When Ti3Ni2AgAl15 in Cm is calculated with r2SCAN meta-GGA, the calculated energy gap is 0.00 eV.
We ran r2SCAN meta-GGA on a substitutional Cl impurity at the O site (Cl_O) in double perovskite MoMgBa2O6 (1 in every 24 substituted) (remark: doubtful) and found that its total spin moment per cell is 0.482 μ_B and its maximum local spin moment is 0.175 μ_B.
When the (010) face of PtIrGe2 in #11 (7.4 Å slab) is calculated with WC (remark: doubtful: it includes the strain energy of another functional's geometry), the specific surface energy is 1.72 J/m².
We ran PET-OMat-S (machine-learned potential) on a substitutional As impurity at the S site (As_S) (site 2 of 2) in TaHf2S4Se2 in #164 (1 in every 16 substituted) (remark: doubtful: it includes the strain energy of another functional's geometry) and found that its ΔE_sub is 2.56 eV.
When a substitutional Ta impurity at the Ca site (Ta_Ca) in La2MgCa in #123 (1 in every 8 substituted) is calculated with rMS-RPBEl (remark: doubtful: it includes the strain energy of another functional's geometry), the ΔE_sub is 2.47 eV.
We ran optPBE-vdW on a substitutional I impurity at the S site (I_S) (next to 1 Hf and 2 Sn) in Sn3HfS2Se6 in #6 (1 in every 4 substituted) (remark: doubtful: it includes the strain energy of another functional's geometry) and found that its ΔE_sub is -0.28 eV.
We ran DFT (PBEsol) on RhLiNa2H6 in #225 and found that its static εr is 10.8.
When ordered CdSn0.5Si0.5As2 in #121 is calculated with optB88-vdW, the density of states N(E) averaged over approximately EF ± 0.4 eV is 0.162 states/eV per atom.
When the (100) face of CuPdHf in #107 (8.4 Å slab) is calculated with PET-OMat-S (machine-learned potential), the specific surface energy is 2.11 J/m².
We ran DFT-LDA on a substitutional Mn impurity at the Ni site (Mn_Ni) (6-fold site) in Ni7Ti4Ge6 in #229 (1 in every 14 substituted) (remark: doubtful: it includes the strain energy of another functional's geometry) and found that its ΔE_sub is -0.16 eV.
We ran PET-MAD-S 1.6 (machine-learned potential) on a substitutional Li impurity at the Ga site (Li_Ga) (site 1 of 2) in ordered Ba0.5Sr0.5GaAl in #99 (1 in every 8 substituted) and found that its ΔE_sub is 1.33 eV.
We ran MS-PBEl on cubic perovskite NiSrO3 (remark: doubtful) and found that its density of states N(E) averaged over approximately EF ± 0.4 eV is 0.840 states/eV per atom and its maximum local spin moment is 0.495 μ_B.
We ran r2SCAN meta-GGA on the (110) surface of Mg2Sc2Pd in I4/mmm (9.2 Å film) (remark: doubtful) and found that its density of states N(E) averaged over approximately EF ± 0.2 eV is 0.658 states/eV per atom.
We ran HSE06 hybrid DFT on Au substituting for Zn in YPdZn in P31m (1 in 9) and found that its ΔE_sub is -0.44 eV.
We ran HISS on the (100) face of Gd2S3-type Sc2O3 (8.4 Å slab) and found that its electron affinity (EA) is 2.82 eV.
We ran DFT (PBEsol) on AuNiBa6 in #163 and found that its enthalpy of formation is -0.18 eV per atom.